Computed values

Q: What does hybrid DFT (HSE06) give for interstitial H near the orthorhombic Hf0.5Zr0.5O2(100)/amorphous SiO2 interface (1.8 Å into the amorphous SiO2 from interface 1, bonded to 1 O at charge +1, bonded to 1 Si at charge -1) (remark: one site in one model; a metastable level; the H stays a proton, with its electrons on the stack's own atoms; its depth differs with its charge; this method missed its lab check)?
A: The (0/-1) charge transition level above the a-SiO2 VBM is 3.19 eV and the CTL (0/-1) depth below the a-SiO2 CBM is 4.28 eV.

Task: estimate the hybrid DFT (HSE06) result for interstitial O near the monoclinic HfO2(001)/amorphous SiO2 interface (2.1 Å into the monoclinic HfO2 from interface 1, bonded to 1 O at charge +2, bonded to 1 Hf + 2 Si at charge -2) (remark: one site in one model; a metastable level; includes a wider rearrangement of the stack; the defect moves or rebonds away from this site; not converged with the cell's size; this method missed its lab check).
Answer: (-1/-2) charge transition level above the a-SiO2 VBM 2.50 eV and CTL (-1/-2) depth below the a-SiO2 CBM 4.97 eV